Computed values

crystal	space group	functional	remark	magnetic moment per atom [μ_B/atom]
cubic Hg2Ir2O7	Fd-3m, No. 227	DFT (r2SCAN)	the magnetic order is undecided	0.11
tetragonal Ga4GeSSb2	I-42m, No. 121	r²SCAN+rVV10	-	0.00